We ran PBEsol on Si: silicon with 1 F, 1 Sb and 1 Si added, structure 114e1d and found that its energy change from the start is -0.14 eV.